[B3LYP-D4/C-PCM] second transition state in the aqueous oxidation of the Si-Si bond of SiH(OH)-Si on an edge of a ten-atom cage cut from silicon and capped with H, as on a (100) face (a cluster model of silicon) by H2O2 with HCl, 3 further explicit waters, etchant at 1 mol/L, its parts already together, multistep oxidation; at this point: Si-O forms, Si-Si breaks, O-O breaks and 2 H transfers: Si–Si distance to the leaving group = 2.414 angstrom, imaginary frequency (absolute value) = 74 1/cm
[ωB97M-V/SMD//B3LYP-D4] aqueous-phase attack of the HF₂⁻ ion that cleaves the Si–N bond of Si(NH₂)₂(OH)-NHSiH₃ (a cluster representing silicon nitride), etchant at 1 mol/L, no additional explicit waters, associative path (remark: this method missed its lab check; probably overstates the barrier, as another protonated group would leave first; with so few waters the barrier may be far off; ωB97M-V's Si-N barriers are far below those from measured etch rates): ΔG‡ at 25 °C (maximum rise in G from the reactants or any prior minimum) = 70.1 kJ mol⁻¹, log10 of the pseudo-first-order Eyring rate constant per bond in s⁻¹ at 25 °C and 1 mol/L etchant = 0.5
[r2SCAN+rVV10] β-Si3N4(10-10) with 4.5 NH2 and 4.5 NH per nm², etch step (*N)SiF3 + H2O(g) → *NH + SiF3(OH)(g) (H2O breaking the last Si-N back bond; once the site has reacted with 2 HF; the site also has a dative bond to *NH2), 1.32 nm² cell (remark: this method missed its lab check on barriers; a higher saddle may lie on the way): activation barrier relative to the adsorbed reactants = 0.78 eV, transition state energy ETS referenced to the free reactants = 0.12 eV
[r2SCAN on r2SCAN+rVV10 geometries] a-As₂Se₃, reaction Se-Se + HF → Se-F + H-Se of one molecule with one Se-Se bond, lowest obtained in a survey of bonds of the same type (remark: barely checked against measurements; a learned potential made the glass; probably about 0.2 eV too low, to judge by coupled cluster on molecules; the attacked bond doesn't fully break; a higher saddle may lie on the way): TS energy (relative to the isolated molecule and bare glass) = 1.63 eV